Calculated properties

compound & symmetry & system & theory & remark & energy relative to the P4/mmm order with 100% unlike pairs [meV/atom] \\
\hline
Cu$_4$In$_2$ScTi & I4mm & - & optPBE-vdW & doubtful: it includes the strain energy of another functional's geometry & 118.1 \\
CuGa$_2$Rh$_4$Zn & P4/mmm & P4/mmm order with 67% unlike pairs & PET-MAD-S 1.6 (machine-learned potential) & - & 30.62 \\
Ga$_2$MgMnRu$_4$ & Immm & - & r²SCAN & doubtful: it includes the strain energy of another functional's geometry & 2.971 \\